Calculated properties

## zinc gallium rhodium oxide (Zn₃GaRhO₆) [R3m, #160], at 600 K
r²SCAN results
lattice contribution to the thermal conductivity parallel to a: 17 W m-1 K-1
lattice thermal conductivity κl in the b direction: 17 W m-1 K-1
c-axis lattice thermal conductivity: 5.8 W m-1 K-1

## Cs2ZnI4 [Pnma]
HSE06 results
high-frequency dielectric constant: 3.25
RI: 1.80
birefringence: 0.025
below-gap reflectance: 0.082
electronic polarizability volume: 32.4 Å³ per formula unit

## ordered Ba₀.₇₅Sr₀.₂₅O [Cmmm, #65], electron carriers
HSE06+SOC results
maximum power factor per unit relaxation time (PF/τ) at 300 K: 9.3 ×10¹⁰ W/(m K² s)
maximum power factor per unit relaxation time (PF/τ) at 600 K: 28 ×10¹⁰ W/(m K² s)
maximum power factor per unit relaxation time (PF/τ) at 900 K: 53 ×10¹⁰ W/(m K² s)

## strontium arsenide (Sr₂As) [I4/mmm, #139]
r2SCAN+rVV10 results
% change in a per 1% change in cell volume: 0.41
percent expansion of the c axis for 1% volume expansion: 0.18

## HoCr6Ge6 [Amm2]
r²SCAN results
dω_max/dP: 5.4 cm-1/GPa
Grüneisen constant of the highest-frequency vibration: 1.31
lowest Grüneisen parameter among modes from 50 cm-1 upward: 1.01
bulk modulus B: 80 GPa

## cubic Cu₃N, hole-type charge carriers
r2SCAN+SOC results
remark: The undoped crystal's own electrons and holes change the coefficient by 10 μV/K or more up to 10¹⁸ per cm³ at 300 K, up to 10²⁰ at 600 K and up to 10²⁰ at 900 K, and the second set's often at heavier doping and lower temperature too. Those values, of which some even have their sign reversed, hang on the gap, and on giving electrons and holes the same relaxation time. r2SCAN usually makes a gap too narrow. HSE06 gives these bands a gap of 0.76 eV
S (300 K, doping 1e+18 cm⁻³): 96 uV/K
S (300 K, doping 1e+19 cm⁻³): 300 uV/K
S (300 K, doping 1e+20 cm⁻³): 181 uV/K
S (300 K, doping 1e+21 cm⁻³): 60 uV/K

## tantalum niobium oxide (TaNbO₅) [Cc, #9]
r²SCAN results
stiffness matrix element C46: 11.6 GPa

## lanthanum gallium selenide (LaGaSe₂) [Cm, #8]
r2SCAN+rVV10 and r2SCAN results
electron–LO-phonon coupling constant αe: 0.820
polaronic binding energy of a conduction electron: 18 meV
polaronic electron mass: 0.67 m0
αh: 0.642
E_bind of the hole polaron: 14 meV
m* (hole polaron): 0.41 m0

## magnesium nickel germanide (MgNiGe) [Pnma, #62]
r²SCAN results
mean on-site force constant Φii of Mg: 74 N/m
mean on-site force constant Φii of Ni: 107 N/m
mean on-site force constant Φii of Ge: 151 N/m

## yttrium indium oxide (YInO₃) [Pnma, #62], electron carriers
r2SCAN+SOC results
maximum power factor per unit relaxation time (PF/τ) at 300 K: 2.6 ×10¹⁰ W/(m K² s)
maximum power factor per unit relaxation time (PF/τ) at 600 K: 7.2 ×10¹⁰ W/(m K² s)
maximum power factor per unit relaxation time (PF/τ) at 900 K: 13 ×10¹⁰ W/(m K² s)

## calcium gallium nitride (Ca₃Ga₂N₄) [C2/m, #12]
r²SCAN results
per-axis rms displacement of Ca atoms from equilibrium at 0 K: 0.046 angstrom
per-axis rms displacement of Ga atoms from equilibrium at 0 K: 0.038 angstrom
per-axis rms displacement of N atoms from equilibrium at 0 K: 0.056 angstrom

## alpha-LiAlO₂, electron carriers
r2SCAN+SOC results
S (300 K, doping 1e+18 cm⁻³): -413 uV/K
S (300 K, doping 1e+19 cm⁻³): -222 uV/K
S (300 K, doping 1e+20 cm⁻³): -73 uV/K